First-principles data

formula	space group	method	remark	E_f [eV atom⁻¹]
KFe2As2	I4/mmm, No. 139	MACE-MPA-0 (machine-learned potential)	-	-0.29
CdSn3O4	P4mm	rVV10	-	-1.26
V2Ti2CN3	Pmm2	PET-MAD-S 1.6 (machine-learned potential)	-	-1.43
cadmium manganite (CdMn2O4)	Fddd, No. 70	revTPSS	doubtful: it includes the strain energy of another functional's geometry	-1.51
LaYCu2O4	C2/m	SevenNet-0 (machine-learned potential)	-	-2.38
ZnSnO2	P4mm, No. 99	PBE+D3(BJ)	-	-1.15
Co3Ni4Cu	P3m1, No. 156	GGA-PBEsol	-	0.03
Zn5SSe3Te	Imm2, No. 44	PET-OMat-S (machine-learned potential)	-	-0.66
AuGaSe2	P3m1, No. 156	GGA-PBEsol	-	-0.19
In2GaAlO6	P-6m2, No. 187	LDA	-	-2.32
HfZrTiSe6	P3m1, No. 156	MACE-MPA-0 (machine-learned potential)	-	-0.98
Y2ScAlN4	Pmm2, No. 25	GGA-PBE	-	-1.43